[PET-OMat-S (machine-learned potential)] ScLa2Ga3 [P4/mmm]: incompressibility = 58 GPa
[HSE12] Sr2CaSnTe2Se2 [P2/m], +2.4% shear deformation between [001] and [010]: calculated E_g^dir = 2.511 eV
[r2SCAN meta-GGA] Ga3BP3Sb [Amm2] (remark: doubtful): electron band mass = 0.30 m_0
[DFT-LDA] Y2Cu2Zn [Immm]: N(E) within ~0.2 eV of E_F = 0.852 states/eV per atom
[DFT (PBEsol)] Ta4Nb7Mo [I4/mmm]: V/N = 17.3 Å^3/atom
[OFR2] Ti4GaAlN2 [P-6m2]: V/N = 12.8 Å^3/atom
[optB88-vdW] PoAl2S4 [I4/m]: incompressibility = 30 GPa
[DFT-LDA] SnGe2 [C2/m]: V/N = 25.3 Å^3/atom
[DFT (PBEsol)] AgGaSeTe [I212121]: E_f = -0.31 eV/atom
[DFT (PBEsol)] m-hafnium oxide, +1.5% shear deformation between [100] and [010]: total (electronic + ionic) dielectric constant = 18.3 [lab value: unstrained HfO2 (monoclinic, P21/c): static permittivity = 17]
[r2SCAN meta-GGA] VAlB [Cmcm]: N(E) within ~0.2 eV of E_F = 0.571 states/eV per atom, direction-averaged Drude plasma frequency = 4.028 eV, directionally averaged resistivity–mean free path product = 12.34 10⁻¹⁶ Ω m²
[MS1] BaFe2C2 [I4/mmm]: V/N = 13.8 Å^3/atom